Simulation summary

zinc hafnium bismuth antimonide (Zn₂Hf₂BiSb) [Imma, #74] was studied in r²SCAN, where its formation energy equals -0.29 eV/atom.

Within GGA-PBEsol, Sn₅Se₄Te [I4/mmm, #139] is found to have a formation energy of -0.40 eV/atom.

Within GGA-PBEsol, the Zr-Nb-Zn compound Zr₃NbZn₂ [P4/mmm, #123] is found to have a formation energy of -0.18 eV/atom.

Within GGA-PBEsol, beryllium cadmium mercury selenide (BeCd₂HgSe₄) [Pmm2, #25] is found to have a formation energy of -0.49 eV/atom.